Computed values

formula & space group & system & theory & remark & result \\
\hline
threefold-coordinated Si with back bonds to one Ge, one O and one Si near the interface of HfO$_{2}$/SiO$_{2}$ on Si-strained Si$_{0.5}$Ge$_{0.5}$(001) & - & 0.4 Å into the Si0.5Ge0.5 from interface 4, the lower (001) face of Si0.5Ge0.5 against SiO2, total charge 0, reaction: Si-H + H′2 → Si-H′ + HH′ & r2SCAN + harmonic transition-state theory & one path at one site in one model; the products have a lower arrangement; only H's modes are counted; no tunnelling; the same calculation in HSE06 missed its lab check & H/D KIE for the reverse step at 125 °C 2.5; H/D KIE for the reverse step at 400 °C 2.2 \\
[Cu(NH$_{3}$)$_{3}$(H$_{2}$O)$_{3}$]³⁺(aq) & - & octahedral, spin multiplicity 1 & ωB97M-V/SMD//B3LYP-D4 with no outer waters & - & lowest Cu–N(ammine) Wiberg bond index 0.37; maximum Wiberg bond index of the Cu-NH3 bonds 0.42; lowest Cu–O(H2O) WBI 0.06; maximum copper–water bond order (Wiberg) 0.22 \\
amorphous InGaZnO_x (In/Ga/Zn molar ratio 2/1/2) & - & O atom (bonded to 1 In, 1 Ga and 1 Zn; 3.84 Å from the defect) at an O vacancy with one H 3.5 Å away (charge -1; as H on metal; the missing O was bonded to 1 In, 1 Ga and 1 Zn; the metals nearest to the vacant site are Zn at 1.7 Å, In at 1.9 Å, In at 2.4 Å, Zn at 3.3 Å and In at 3.4 Å) & HSE06 on r2SCAN geometries & such values missed their lab check; a learned potential made the glass; it may ionize in a larger cell; metals trap two of the electrons, and in HSE06 such forms are almost never as stable as charge +1 & ¹⁷O NMR quadrupolar coupling parameter C_Q 5.56 MHz \\
rock-salt MgO with 1 Zr on Mg sites and 1 Mg vacancy in a 16-formula-unit supercell & - & most stable configuration found, fully relaxed (zero stress), space group I4/mmm, a ≤ b ≤ c in pseudocubic setting, single domain, clamped, 0 K & DFT (PBEsol) & the same calculation in r2SCAN+rVV10 missed its lab check; r2SCAN+rVV10 misses the rise in permittivity seen in real (Be,Mg)O films & mean zero-frequency dielectric permittivity ε(0) 12.0; static dielectric constant ε$_{0}$ in the a direction 11.9; static dielectric tensor component ε$_{bb}$ 11.9; c-axis static κ 12.2 \\
MgO (magnesium monoxide) & Fm$\bar{3}$m, #225 & Tc dopant on a Mg site, charge +1, spin 1, about D4h symmetry, nucleus: O with 1 Tc at 2.12 Å and 5 Mg at 2.12 Å, 2.12 Å from the atom with the most spin, mean of 4 alike & r2SCAN on HSE06 geometries & - & C$_{Q}$(¹⁷O) -2.83 MHz; site spin magnetisation (Voronoi-cell integration) 0.036 electrons \\
NH$_{2}$/H-terminated AlN(10$\bar{1}$0) (one NH$_{2}$ on each surface Al, one H on each surface N) & - & band of the rock of CH3 bonded to N (the 2nd highest in wavenumber of 3 such; 3 modes per cell) at the reacting site after the step N-H* + Hf(NMe2)4 → N-Hf(NMe2)3* + HNMe2, cell area 0.9 nm² & r2SCAN+rVV10 & noisy force constants; the product may have lower forms & intensity-weighted band center in the harmonic approximation 1156 cm⁻¹; harmonic frequency with H replaced by D 922 cm⁻¹ \\
β-gallium sesquioxide & - & Si dopant on an O site, threefold-coordinated O site with two tetrahedral Ga neighbors, neutral charge state, Si relaxed off-center, defect concentration 1×10²⁰ cm⁻³ & PBEsol (partly with r2SCAN force constants) + T-matrix and Boltzmann transport & the same calculation in r2SCAN missed its lab check; the longest shear waves are probably too slow & mean inverse phonon lifetime at 1 THz from the defect mass difference alone 0.0026 ns⁻¹ \\
hydroxylated m-HfO$_{2}$($\bar{1}$11) with 2.3 terminal and 2.3 bridging OH groups per nm² & - & reaction O-H* + O-Zr(C5H5)(NMe2)2* → (O)2Zr(C5H5)(NMe2)* + HNMe2 (later ligand exchange; following O-H* + ZrCp(NMe2)3 → O-Zr(C5H5)(NMe2)2* + HNMe2; the grafted Zr is bonded to two O of the surface), 1.31 nm² surface cell & r2SCAN+rVV10 & this method missed its lab check on barriers; a higher saddle may lie on the way & reaction barrier 1.22 eV; reverse reaction barrier relative to the adsorbed product state 0.40 eV; E$_{a}$,overall incl. desorption (largest energy increase from any state to a later one) 1.45 eV \\
gaseous 2-C4F8 & - & name: (E)-octafluoro-2-butene & G0W0@ωB97X-D3(BJ)//ωB97X-D3(BJ) & not checked against measurements & binding energy of occupied level 17, counted from the highest, with levels of like energy grouped 27.4 eV; binding energy of occupied level 18, counted from the highest, with levels of like energy grouped 39.0 eV; binding energy of occupied level 19, counted from the highest, with levels of like energy grouped 39.8 eV \\
α-cristobalite SiO2(101) with 4.9 single silanols per nm² & - & reaction O-Sb(OEt)2* + O → O-Sb(OEt)(OCHMe)* + OH (hydrogen abstraction by a radical; following O-H* + Sb(OEt)3 → O-Sb(OEt)2* + EtOH; the grafted Sb is bonded to one O of the surface), 1.63 nm² cell & HSE06-D3(BJ)//r2SCAN+rVV10 & not checked against measurements & reaction energy ΔE, separated reactants → separated products -0.37 eV \\
Ru (elemental ruthenium) & Fm$\bar{3}$m, #225 & hydrostatic tensile loading & DFT (r2SCAN) & run without spin, though a magnetic state lies lower at the highest stress & strain energy at 0.8% mean linear strain 7.5 meV/atom; strain energy at 2% mean linear strain 46.0 meV/atom \\
TaN (tantalum(III) nitride) & P$\bar{6}$2m, #189 & Ir diffusing by the vacancy mechanism, replacing tantalum, with a tantalum-site vacancy as its partner & DFT (r2SCAN) & this method missed its lab check; may not be converged with the cell's size & activation energy of diffusion at a fixed vacancy concentration 3.44 eV \\
polar Pca2₁ phase of Hf$_{0.75}$Zr$_{0.25}$O$_{2}$ with 6.25 cat.% Al and compensating vacancies on 1.56% of O sites & - & stress-free boundary conditions, one quasirandom Hf$_{23}$Zr$_{7}$Al$_{2}$O$_{63}$ simulation cell, whole-cell polarization switching that swaps polar and spacer layers & DFT (PBEsol) & not checked against measurements & energy barrier for polarization reversal 48.2 meV per formula unit; energy offset of the reversed-polarization state from the starting state, without dopant migration 22.4 meV per formula unit; half the switched polarization along c 45.1 μC/cm2 \\
amorphous In-Ga-Zn oxide (In:Ga:Zn = 2:3:1) & - & In atom (bonded to 5 O at 2.05 to 2.42 Å), defect-free, quenched sample 4 & r2SCAN with semicore states & such values missed their lab check, which had only other elements; a learned potential made the glass & ¹¹⁵In quadrupolar coupling constant C_Q 355 MHz \\
SiH$_{3}$CH$_{3}$(ads) → CH$_{3}$(ads) + SiH$_{3}$(ads) on TaSi$_{2}$(10$\bar{1}$2) (Si termination, I precoverage 6.5 nm⁻²) & - & surface cell area 1.53 nm² & harmonic transition-state theory on optB88-vdW//rev-vdW-DF2 & the same calculation in rev-vdW-DF2 missed its lab check on clean surfaces' barriers; the surface itself rearranges; an adsorbed state may be short-lived; the barrier may be far too high, as the path may not begin at the reactant's lowest pose; the search may have missed a lower arrangement of the layer; only an estimate, as no saddle converged & log10 k$_{fwd}$ (s⁻¹) at 200 °C -13.6; log10 k$_{fwd}$ (s⁻¹) at 300 °C -9.6; log10 k$_{fwd}$ (s⁻¹) at 400 °C -6.8 \\
C$_{2}$H$_{6}$ on GaN(0001) terminated by a 3:1 mix of NH$_{2}$ and NH$_{3}$ on the top Ga atoms & - & coverage 0.95 × 10¹⁴ cm⁻², molecular state & RPBE-D3//r2SCAN+rVV10 & not checked against measurements; the slab has an unscreened polarization field & adsorption energy, defined as E(adsorbate/surface) − E(surface) − E(free adsorbate) -0.22 eV \\
the reaction Si3H8* → SiH3SiH2* + SiH3* on Si-terminated Mo3Si(110) precovered with 17.0 O per nm² & - & 1.35 nm² cell & harmonic transition-state theory on rev-vdW-DF2 & this method missed its lab check on clean surfaces' barriers; the layer has a lower arrangement that the search missed; the surface itself rearranges; the program warned about an electronic state; counts from the reactant's rearranged layer; the top may be too high, as its layer is in a higher form than the reactant's; the search may have missed a lower arrangement of the layer; may include a further rebuilding of the surface; no saddle, and the path may rise further & decadic logarithm of the reactive sticking coefficient at 300 °C in the absence of blocking by the layer -24.0 \\
Co (cobalt metal) & Fm$\bar{3}$m, #225 & (5 $\bar{1}$ 1)-oriented surface, non-reconstructed, misoriented from the (100) plane & LDA on rescaled PBEsol geometries & not checked against measurements & WF 4.91 eV \\
the aqueous equilibrium [Ca(H2O)9]²⁺ + Br⁻ ⇌ [CaBr(H2O)6]⁺ + 3 H2O & - & - & ωB97M-V/C-PCM//B3LYP-D4 with no outer waters & the same calculation in ωB97M-V/SMD missed its lab check & common logarithm of the equilibrium binding constant at 25 °C 3.1 \\
amorphous In-Ga-Zn oxide (In:Ga:Zn = 1:1:4) & - & Zn atom (bonded to 4 O; 3.28 Å from the defect) at an O vacancy holding one H (charge +1; as H on metal; the missing O was bonded to 1 Ga and 2 Zn; nearest metals Ga at 1.8 Å, Zn at 2.1 Å, Zn at 2.8 Å, Zn at 3.2 Å and Zn at 3.3 Å) & DFT (r2SCAN) & not checked against measurements; a learned potential made the glass; without the cell's charged background, about 0.2 eV higher per unit of positive charge; with the core hole its sign may differ & initial-state Zn 1s core-level binding energy shift relative to the Zn average in the defect-free film 0.24 eV; defect-induced initial-state shift in the Zn 1s binding energy of the same atom 0.02 eV \\
tetragonal BaTiO3 & P4mm & Sc on Ti's site & DFT (r2SCAN) & the perfect host is probably unstable at 0 K & no. of unpaired electrons for defect charge +1 0.0; no. of unpaired electrons for defect charge 0 1; no. of unpaired electrons for defect charge -1 0.0 \\
pristine Mo(110) & - & band of the bend of CH bonded to two C and two Mo (mixed with the bend of CH bonded to two C and Mo; the 4th highest in wavenumber of 5 such; 2 modes per cell) at the reacting site after the step C5H5* → C5H4* + H* (earlier: Cp is adsorbed alone), cell area 1.1 nm² & DFT (PBEsol) & not checked against measurements; the product may have lower forms & infrared intensity per cell for polarization perpendicular to the surface 0.4 km/mol \\
diamond cubic Si & Fd-3m & interstitial Mo, neutral & r2SCAN + T-matrix & not checked against measurements & lowest resonant phonon-scattering frequency, sharp or broad, from the scattering phase shifts 6.4 THz \\
the aqueous oxidation of the Si-H bond of Si(OSiH3)(SiH3)2-H (a cluster model of silicon's native oxide) by H2O2 with NH3 & - & 3 further explicit waters, etchant at 1 mol/L, its parts already together, multistep oxidation & ωB97M-V/SMD//B3LYP-D4 & this method missed its lab check & electronic energy of the reactant complex relative to the isolated reactants -28.9 kJ/mol; E$_{elec}$ rel. to isolated reactants (TS1, Si-O formation/H transfer) -18.2 kJ/mol; relative electronic energy of the adduct intermediate (separated reactants set to zero) -45.4 kJ/mol; electronic energy of the product complex relative to the isolated reactants -482.7 kJ/mol \\
Si–O bond cleavage by aqueous H$_{2}$PO$_{4}$⁻ in the low-k organosilicate cluster model Si(CH$_{3}$)$_{2}$(OH)-OSiH$_{3}$ & - & with 3 extra explicit water molecules and 1 M etchant, via a direct route with no adduct, other than the lowest route identified & r2SCAN-D4/SMD//B3LYP-D4 & this method missed its lab check & Gibbs free energy of activation ΔG‡ at 25 °C for the greatest climb from the reactants or any previously reached minimum 94.6 kJ/mol \\
Ge-doped BAs (F-43m, 3.12% of As sites substituted, 1.1×10²¹ cm⁻³) & - & periodic charge-neutral doping, pristine r2SCAN lattice constants, SOC not included & DFT (r2SCAN) & not checked against measurements & free-hole count per dopant 1 \\
Si(110)/SiO$_{2}$ interface & - & Si dangling bond (backed by three Si, a centre of the Pb family) near the interface, 0.9 Å into the Si from interface 1, total charge 0, reaction: Si• + H2 → Si-H + H & r2SCAN+rVV10 & one path at one site in one model; the same calculation in HSE06 missed its lab check & reaction energy from isolated reactants to isolated products 1.19 eV \\
displacement of 4 H$_{2}$O from [Co(H$_{2}$O)$_{6}$]²⁺(aq) by C$_{6}$H$_{12}$NO$_{4}$⁻(aq) to form [Co(C$_{6}$H$_{12}$NO$_{4}$)(H$_{2}$O)$_{2}$]⁺(aq) & - & ligand, in any protonation state: bicinate & r2SCAN-D4/SMD//B3LYP-D4 with no outer waters & the same calculation in ωB97M-V/SMD missed its lab check; the method's mean absolute error on like measurements is 10.1 log units & common logarithm of the equilibrium binding constant at 25 °C 16.7 \\
IrSi & Pnma & P migration by the interstitial mechanism, at rest P takes a site of Si and pushes that atom out, in the fastest direction, along [010] & PBEsol + harmonic transition-state theory on rescaled r2SCAN geometries and vibrations & not checked against measurements; the lowest interstitial has a host atom off its site, which may take a high barrier to reach; in the undisturbed crystal it would dissolve less, bind to vacancies more strongly and perhaps move faster; one saddle of the network is mostly a move of host atoms, with an assumed prefactor; one hop wasn't confirmed by a DFT saddle, so a barrier may be higher; most of the impurity would be trapped at vacancies, so a measured diffusivity would be lower & log10 of the diffusion coefficient in m²/s at 100 °C -22.0; log10 of the diffusion coefficient in m²/s at 400 °C -15.4; log10 of the diffusion coefficient in m²/s at 800 °C -12.5; Arrhenius activation energy E$_{a}$ of diffusion at 400 °C 1.08 eV; log₁₀[D₀/(m² s⁻¹)] at 400 °C -7.4 \\
EtOH adsorbed on InP(100)-(2×2), ending in P dimers with one H each & - & coverage 0.72 × 10¹⁴ cm⁻², molecular state & r2SCAN+rVV10 & - & minimum nonbonded O(ads)···In(surf) distance 2.92 Å; largest Δd(C-O) on adsorption 0.010 Å \\
a-InZnO (In:Zn = 1:2) & - & O atom (bonded to 1 In and 2 Zn; to 1 In and 3 Zn without the defect; 2.41 Å from the defect) at an O vacancy (charge +2; the missing O was bonded to 2 In and 1 Zn; nearest metals In at 2.1 Å, Zn at 2.2 Å, In at 2.3 Å, Zn at 2.6 Å and Zn at 3.2 Å) & DFT (r2SCAN) & not checked against measurements; a learned potential made the glass; without the cell's charged background, about 0.2 eV higher per unit of positive charge; with the core hole its sign may differ & initial-state O 1s core-level binding energy shift relative to the O average in the defect-free film 0.28 eV; defect-induced initial-state shift in the O 1s binding energy of the same atom 0.10 eV \\
monoclinic zirconium(IV) oxide & P2$_{1}$/c, #14 & Ru dopant on a Zr site, charge -3, spin 1/2, about C1 symmetry, nucleus: O with 1 Ru at 2.06 Å and 3 Zr at 2.10 to 2.22 Å, 2.06 Å from the atom with the most spin & DD-PBE0 on HSE06 geometries & this charge is never the stable one & a$_{iso}$(¹⁷O) -9.49 MHz; anisotropic ¹⁷O hyperfine coupling constant b (A∥ = a + 2b) -6.56 MHz; C$_{Q}$(¹⁷O) -2.43 MHz; site spin magnetisation (Voronoi-cell integration) 0.038 electrons \\